DFT results

We ran DFT-PBEsol on TiAl3Cu (space group Cm) and found that its DOS within ~0.4 eV of EF is 0.640 states/eV per atom.
When hexagonal Mg₄IrRhSn₂ (space group P6̄m2) is calculated with HSEsol, the DOS within ~0.4 eV of EF is 0.325 states/eV per atom.
When a neutral Sn vacancy in orthorhombic Ti₃SnN (space group Cmcm) (supercell of 30 atoms) is calculated with DFT-HSE06, the DOS within ~0.4 eV of EF is 0.484 states/eV per atom.
We ran DFT-r2SCAN on Ta5Nb3Mn4In4 (space group I4mm) and found that its DOS within ~0.4 eV of EF is 0.642 states/eV per atom and its excess enthalpy over a mechanical mixture of P4/mmm Nb₂MnIn and P4/mmm Ta₂MnIn is -0.326 meV per atom.
We ran DFT-r2SCAN on Ru at the Bi position in tetragonal Bi₂O₂Te (space group I4/mmm) (substituted fraction x = 1/10) and found that its DOS within ~0.4 eV of EF is 0.140 states/eV per atom, its degree of spin polarisation around EF is 50.95 %, its M_tot per cell is 1 Bohr magnetons and its largest on-site spin moment is 1.009 Bohr magnetons.
We ran optPBE-vdW on Li at the Mg position in antiperovskite MgCo₃C (substituted fraction x = 1/8) and found that its DOS within ~0.4 eV of EF is 0.935 states/eV per atom, its degree of spin polarisation around EF is -28.02 % and its largest on-site spin moment is 0.441 Bohr magnetons.
When Ge substituting for Cu in CuAl2O4 (space group Fddd) (1 in 4) is calculated with DFT-PBEsol, the DOS within ~0.4 eV of EF is 0.396 states/eV per atom, the degree of spin polarisation around EF is -45.70 %, the M_tot per cell is 1 Bohr magnetons and the largest on-site spin moment is 0.294 Bohr magnetons.
When Lu substituting for Sc in AlB2-type ScB2 (space group P6/mmm) (1 in 18) is calculated with DFT-PBEsol, the DOS within ~0.4 eV of EF is 0.297 states/eV per atom.
We ran DFT-PBEsol on a neutral Ge vacancy in rhombohedral Pd₄Ga₃Ge (space group R3) (supercell of 32 atoms) and found that its DOS within ~0.4 eV of EF is 0.300 states/eV per atom.
When Ta at the Zr position (14-fold site) in orthorhombic Zr₃AlN (space group Cmcm) (substituted fraction x = 1/18) is calculated with optB88-vdW, the DOS within ~0.4 eV of EF is 0.626 states/eV per atom.
We ran r2SCAN+SOC on tetragonal Ba₂Pt₃CuGe₄ (space group P4̄m2) and found that its DOS within ~0.4 eV of EF is 0.483 states/eV per atom.
We ran DFT-HSE06 on monoclinic YPd₃Au₄ (space group C2/m) and found that its DOS within ~0.4 eV of EF is 0.365 states/eV per atom.
When W2Ir5Pt (space group Amm2) is calculated with OFR2, the DOS within ~0.4 eV of EF is 0.674 states/eV per atom.
When Ga at the Si position in orthorhombic ZrCoSi (space group Pnma) (substituted fraction x = 1/8) is calculated with DFT-PBEsol, the DOS within ~0.4 eV of EF is 0.711 states/eV per atom.
We ran DFT-r2SCAN on Ni at the Au position in tetragonal MnAuZn₆ (space group P4/mmm) (substituted fraction x = 1/4) and found that its DOS within ~0.4 eV of EF is 0.283 states/eV per atom, its degree of spin polarisation around EF is -23.09 %, its M_tot per cell is 14.36 Bohr magnetons and its largest on-site spin moment is 3.720 Bohr magnetons.
When Ir at the Pt position (site 1 of 3) in orthorhombic Sr₂HfPt₄Ge₃ (space group C222) (substituted fraction x = 1/12) is calculated with r2SCAN+rVV10, the DOS within ~0.4 eV of EF is 0.529 states/eV per atom.
We ran mTASK on Cd at the Cu position in tetragonal Cu₂InFeSe₄ (space group I4̄2m) (substituted fraction x = 1/8) and found that its DOS within ~0.4 eV of EF is 0.279 states/eV per atom, its degree of spin polarisation around EF is -29.84 %, its M_tot per cell is 18.66 Bohr magnetons and its largest on-site spin moment is 3.810 Bohr magnetons.
When a neutral Ta vacancy (site 1 of 2) in orthorhombic ZrTa₃C₄ (space group Pmmm) (supercell of 32 atoms) is calculated with rev-vdW-DF2 (remark: doubtful), the DOS within ~0.4 eV of EF is 0.260 states/eV per atom.
When a neutral interstitial C atom in trigonal MnHfAs₂ (space group P3̄m1) (supercell of 32 atoms) is calculated with DFT-PBEsol, the DOS within ~0.4 eV of EF is 0.540 states/eV per atom, the degree of spin polarisation around EF is -11.56 % and the largest on-site spin moment is 3.327 Bohr magnetons.
We ran DFT-HSE06 on CuRu4Ni3 (space group P2/m) and found that its DOS within ~0.4 eV of EF is 0.822 states/eV per atom.
When a neutral Ge vacancy in cubic Yb₄Os₇Ge₆ (space group Im3̄m) (supercell of 34 atoms) is calculated with DFT-PBEsol, the DOS within ~0.4 eV of EF is 2.086 states/eV per atom.
We ran DFT-r2SCAN on Ir at the Pt position (next to 12 Pt) in cubic Pt₇Cu (space group Fm3̄m) (substituted fraction x = 1/28) and found that its DOS within ~0.4 eV of EF is 1.107 states/eV per atom.
When BaPtGe3 (space group I4mm) is calculated with DFT-HSE06, the DOS within ~0.4 eV of EF is 0.287 states/eV per atom.
We ran HSE12 on Al at the Zn position (11-fold site) in orthorhombic Ir₂AuZn₄ (space group Cmmm) (substituted fraction x = 1/16) and found that its DOS within ~0.4 eV of EF is 0.186 states/eV per atom.
We ran rev-vdW-DF2 on neutral antisite Bi on the Ag sublattice (4-fold site) in tetragonal Ba₂YAg₃Bi₄ (space group P4̄m2) (supercell of 30 atoms) and found that its DOS within ~0.4 eV of EF is 0.339 states/eV per atom.
When tetragonal Ta₂Se (space group P4/nmm) is calculated with rVV10, the DOS within ~0.4 eV of EF is 0.624 states/eV per atom.
We ran DFT (LDA) on Pd at the Ag position (next to 5 Ag and 7 Au) in monoclinic Au₇Ag₅ (space group C2/m) (substituted fraction x = 1/15) and found that its DOS within ~0.4 eV of EF is 0.270 states/eV per atom.
When Sr3Cu2Sn7 (space group P2/m) is calculated with DFT-HSE06, the DOS within ~0.4 eV of EF is 0.351 states/eV per atom.
When a neutral Y vacancy (next to 2 Ga, 6 In and 6 Y) in monoclinic Y₆In₅Ga (space group C2/m) (supercell of 36 atoms) is calculated with HSEsol, the DOS within ~0.4 eV of EF is 0.453 states/eV per atom.
When Zn at the Ga position in tetragonal MnGaGe (space group P4/nmm) (substituted fraction x = 1/8) is calculated with DFT-r2SCAN, the DOS within ~0.4 eV of EF is 0.443 states/eV per atom, the degree of spin polarisation around EF is -20.34 %, the M_tot per cell is 25.43 Bohr magnetons and the largest on-site spin moment is 3.401 Bohr magnetons.
We ran DFT (LDA) on In at the Sn position (site 2 of 5) in monoclinic Sn₅Ge₇ (space group Cm) (substituted fraction x = 1/10) and found that its DOS within ~0.4 eV of EF is 0.154 states/eV per atom.
We ran DFT-HSE06 on a neutral Al vacancy in hexagonal YScPt₄Al₂ (space group P6̄m2) (supercell of 32 atoms) and found that its DOS within ~0.4 eV of EF is 0.414 states/eV per atom.